1. Be1 Cd2 Se1 Te2 [I-4m2, #119], (100) facet, 4.2 Å film: MS0 valence band maximum below the vacuum level 5.2 eV
2. Cd1 S1 Se2 Zn2 [I-4m2, #119], (100) facet, 10.0 Å film: SCAN+rVV10 valence band maximum below the vacuum level 5.9 eV